Computed values

* AlCl₃ on α-cristobalite SiO₂ (101) with 4.9 NH₂ per square nanometre, molecular adsorption, coverage 0.61 nm⁻²: HSE06-D3//r²SCAN+rVV10 (remark: not checked against measurements; counts from the monomer, though the vapour can be largely dimers; the surface is metastable, as it has a lower form) adsorption energy (negative if bound) -2.44 eV